According to r2SCAN+D3(BJ)-ATM, Ir2B3 in P63/mmc, hexagonal has a mean atomic volume of 10.1 Å3/atom.